Calculations on Sc diffusion along the coincidence interface of Rh(111) with O-terminated α-quartz SiO2(0001) (matched at 13:4 surface cells, rotated by 13.9°, SiO2 strained by -1.5% and -1.5%) with RPBE (remark: the same calculation in r2SCAN missed its lab check; an idealized interface; metastable, as the host can rebuild around the defect) yield a segregation energy from its most stable site in bulk Rh (negative if bound) of -2.67 eV. With r²SCAN, we obtain for a pair made of a Ga-on-Si substitution and a C interstitial (Ga_Si–Cᵢ) in 4H-silicon carbide (4H polytype, charge state +1, Si site: 4 C neighbours at 1.89–1.90 Å, C site: 4 Si neighbours at 1.89 Å) (remark: such values missed their lab check) an initial-state C 1s binding-energy shift from the perfect crystal (one atom 1.0 Å from the defect's centre) of 2.44 eV, an initial-state C 1s binding-energy shift from the perfect crystal (one atom 1.7 Å from the defect's centre) of 1.93 eV, an initial-state C 1s binding-energy shift from the perfect crystal (mean over 2 atoms 2.3 Å from the defect's centre) of 0.14 eV, an initial-state C 1s binding-energy shift from the perfect crystal (one atom 2.6 Å from the defect's centre) of 0.25 eV, an initial-state C 1s binding-energy shift from the perfect crystal (mean over 2 atoms 3.1 Å from the defect's centre) of 0.45 eV and an initial-state C 1s binding-energy shift from the perfect crystal (mean over 2 atoms 3.3 Å from the defect's centre) of 0.64 eV. With r2SCAN+rVV10, we obtain for an N atom (in C4H13HfN2O; bonded to 2 C and Hf) of the adsorbed product of the step O-Hf(NMe2)3* + H2O → O-Hf(NMe2)2(OH)* + HNMe2 (earlier: Hf(NMe2)4 binds at O-H and loses NMe2 as HNMe2) on amorphous HfO₂ with a surface OH density of 6.7 nm⁻² (surface coverage 0.84 nm⁻²) (remark: one small patch, and a learned potential made the glass; the product may have lower forms) a bond length N-C of 1.45 Å, a bond length N-Hf of 2.04 Å and a height above the adsorbate-free surface's top heavy atom of 1.9 Å. With rev-vdW-DF2, we obtain for CH₃CH₂I on O/Ru(0001) at an O precoverage of 9.8 atoms/nm² (slab cell with a surface area of 1.02 nm²) a shortest bond from adsorbate I to surface Ru of 2.77 Å, a longest C-H bond length within the adsorbate of 1.10 Å, a C-C bond length within the adsorbate of 1.51 Å and a C-I bond length within the adsorbate of 2.21 Å. Calculations on the etch step (*Ge)GeF3 + F(g) → *Ge• + GeF4(g) (F• breaking the last Ge-Ge back bond; once the site has reacted with 2 F2) on Ge(110), with one F on each top Ge atom (1.36 nm² cell) with r2SCAN+rVV10 (remark: other bonds change too) yield a zero-point correction to the reaction energy (from the separated reactants to the separated products) of 0.03 eV. Calculations on a pair made of an Al-on-Si substitution and a F-on-O substitution (Al_Si–F_O) in sinoite (disilicon dinitride oxide) (q = 0, point group C1) with HSE06 at r2SCAN's lattice yield a mean distance from Al to 3 N neighbours (for the defect's Al) of 1.790 Å and a bond length F-Si (at the defect) of 1.694 Å. With GGA-PBEsol, we obtain for decohesion at a (0001) layer of calcium atoms substituting for cobalt in cobalt in P6₃/mmc (1 Ca per 4 primitive in-plane unit cells (planar density 4.78 × 10¹⁴ cm⁻²), electrically neutral cell, fracture plane between layers initially 1.98 Å apart) (remark: not checked against measurements) a change in the rigid work of separation per Ca atom (from the pure crystal's) of -1.13 eV, a peak traction (in rigid separation) of 28.4 GPa and a relative change in the peak traction (from the pure crystal's) of -21.9 %. Calculations on the reaction N2H4* → 2 NH2* on Ir(111) precovered with 1.9 acac per nm² (1.61 nm² cell, acac: acetylacetonate) with harmonic transition-state theory on RPBE//rev-vdW-DF2 yield a log10 of the forward rate constant in s⁻¹ (200 °C) of 9.5, a log10 of the forward rate constant in s⁻¹ (300 °C) of 9.9, a log10 of the forward rate constant in s⁻¹ (400 °C) of 10.3 and a log10 of the backward rate constant in s⁻¹ (300 °C, per site at unit coverages) of 2.3. Calculations on Si_C near the 4H-SiC(1-100)/SiO₂ interface (4-fold Si-coordinated site in 4H-SiC, 2.1 Å away from interface 2) with HISS (remark: one site in one model; a metastable level in HSE06; includes a wider rearrangement of the stack; its rebonding leaves an atom further out short of a bond; not converged with the cell's size; its depth differs with its charge; the same calculation in HSE06 missed its lab check) yield a transition level above valence band of 4H-SiC (+4/+3) of 0.56 eV. With r2SCAN on r2SCAN+rVV10 geometries, we obtain for an F atom (in F3S, which has no bond to the surface; bonded to S; F-S 1.58 Å; one of 2 alike) of reacted SF6 (split into F3S (with no bond to the surface) and 3 × F (on Al)) on bare Al(111) surface (surface coverage 0.91 nm⁻²) (remark: other products may be lower; a charge-transfer final state, so the main line may lie higher) a Bader charge of F (with the core hole, counting its charge) of 0.00 e and an adsorbate's gain of Bader electrons with the core hole (which overstates the charge transfer) of 0.81. Calculations on the initially clean (010) facet of α-phase MoO₃ with HBr adsorbed to a surface density of 3.1 × 10¹⁴ molecules/cm² (1.29 nm² slab cell) with r2SCAN+rVV10 (remark: a rebuilt layer, which a real surface needn't reach; the slab may be too thin) yield a mean Bader charge before the modification (lifted surface Mo bonded to 4 Br of the added atoms) of 2.80 e and a mean Bader charge after the modification (lifted surface Mo bonded to 4 Br of the added atoms) of 2.20 e. Calculations on molecular O₂ at an interstitial site in a-Ga-Zn-O (Ga:Zn atomic ratio 2:1) with HSE (remark: a learned potential made the glass; not checked against measurements, and a related check on crystals missed) yield a standard deviation over sites beside voids of the effective correlation energy U of 0.46 eV. Calculations on Be on Ga's site next to O on As's site in zinc-blende GaAs in F-43m (charge -1, spin 1/2, about Cs symmetry) with PBEsol on HSE06 geometries (remark: this charge is never the stable one) yield a net spin on all the As atoms of 0.35 electrons, a net spin on all the Be atoms of 0.01 electrons, a net spin on all the Ga atoms of 0.56 electrons and a net spin on all the O atoms of 0.08 electrons. With PBE0-D3(BJ)//ωB97X-D3(BJ), we obtain for Ti(OH)₂I₂ + H₂O → Ti(OH)₃I + HI (gas-phase protonolysis) (remark: the same calculation in ωB97M-V missed its lab check on transition metals' reaction enthalpies) a reaction enthalpy at 298 K of 14.3 kJ/mol. With r²SCAN, we obtain for a (01-12)-oriented silica surface in P3₁21 (α-quartz structure, 16.0 Å slab, relaxed in the 1×1 cell, cut between atomic planes 0.23 Å apart, with O outermost on one side and Si on the other, on the side cut with O outermost, for the O atom 0.22 Å below the outermost atom) (remark: a lower magnetic state may have been missed; may depend on the slab's thickness; the slab may have begun to change phase, so it may depend on the thickness; the clean faces are a reconstruction, which may need heat to form; the indices depend on the axes' setting, which may be turned 180° about c from the usual one) an outward displacement from the bulk site of -0.08 Å, a lateral displacement from the bulk site of 1.21 Å, a Bader charge of -1.61 e and a shortest O-Si distance of 1.658 Å. Calculations on a Ga atom (bonded to 4 O at 1.85 to 1.93 Å; 2.4 Å from the defect's centre; 1.2 Å into the amorphous In3GaZn2O8 from the interface) at an O vacancy (charge 0; 0.6 Å into the amorphous In3GaZn2O8 from the interface) in a stack of amorphous Al2O3 on amorphous In3GaZn2O8 with HSE06 ΔSCF (remark: atoms' shifts narrowly missed their lab check; one small model of the interface) yield a core-level Ga 2p binding-energy shift (relative to the mean line inside the amorphous In3GaZn2O8 without the defect) of 0.44 eV.